Computed values

[HSE06] cubic RhPtNiGa(110) surface (F-43m), 4.2 Å film (remark: doubtful: the cells may be in different spin or electronic states, so their differences needn't come from the stated change): density of states within about 0.2 eV of the Fermi level = 0.276 states/eV per atom, spin polarisation near the Fermi level = -14.59 %, largest spin moment on one atom = 1.352 μB
[PBEsol] Ba2In3Bi2, (100) surface slab, about 12 Å thick (on the ordered crystal's own axes): density of states within about 0.2 eV of the Fermi level = 0.571 states/eV per atom
[LDA] rhombohedral YNiCuZn (R3m): density of states within about 0.2 eV of the Fermi level = 0.573 states/eV per atom, mean Fermi velocity = 5.149 10⁵ m/s
[optB88-vdW] orthorhombic Fe2Pd6Cu(010) surface (Fmmm), 10.9 Å film: density of states within about 0.2 eV of the Fermi level = 0.830 states/eV per atom, spin polarisation near the Fermi level = -56.31 %, largest spin moment on one atom = 3.234 μB
[LDA] hexagonal MgIn2(10-10) surface (P-62m), 19.4 Å film: density of states within about 0.2 eV of the Fermi level = 0.506 states/eV per atom
[HSE12s] trigonal TiNb3C2P2(11-20) surface (P3m1), 4.9 Å film: density of states within about 0.2 eV of the Fermi level = 0.355 states/eV per atom
[r2SCAN] Rh2Pd (I4/mmm), (100) surface, 5.4 Å film: density of states within about 0.2 eV of the Fermi level = 1.966 states/eV per atom
[LDA] hexagonal MoNiCu(11-20) surface (P-6m2), 6.1 Å film: density of states within about 0.2 eV of the Fermi level = 1.261 states/eV per atom
[optB88-vdW] trigonal TiTaC (P3m1): density of states within about 0.2 eV of the Fermi level = 0.970 states/eV per atom, mean Fermi velocity = 2.692 10⁵ m/s
[PBEsol] cubic PdPS(001) surface (P213), 5.8 Å film: density of states within about 0.2 eV of the Fermi level = 0.395 states/eV per atom
[HSE06] tetragonal Pt2Ni(001) surface (I4/mmm), 22.0 Å film: density of states within about 0.2 eV of the Fermi level = 0.367 states/eV per atom, spin polarisation near the Fermi level = -22.24 %, largest spin moment on one atom = 1.362 μB
[r2SCAN] tetragonal Hf2Zn2Ga(100) surface (P4/mbm), 12.8 Å film: density of states within about 0.2 eV of the Fermi level = 0.600 states/eV per atom